Simulation summary

Pm-3m HfRu(100) on P-421m BaS3(001) / r2SCAN+rVV10 with HSE06 band edges (remark: this method failed a lab check: a barrier's change between two metals on one substrate) / ΦBn: 0.317 eV / ΦBp: 2.13 eV